Simulation summary

compound & method & average volume per atom [Å3/atom] \\
\hline
double perovskite Y2CoMnO6 & r2SCAN+U+rVV10 & 11 \\